Calculated properties

crystal  space group  case  theory  nearest-neighbour Mo–C distance, charge state -3 [Å]  nearest-neighbour Mo–C distance, charge state -4 [Å]
silicon carbodiimide nitride  Aea2, no. 41  Mo interstitial  HSE06  2.09  2.05